CrK₆O₇Ti (space group Pc) | PBE+U | average volume per atom 19.6 A^3/atom